Computed values

| Crystal | Symmetry | Theory | Net magnetic moment [μB/atom] |
|---|---|---|---|
| InVNbC | P-3m1 | r2SCAN | 0.00 |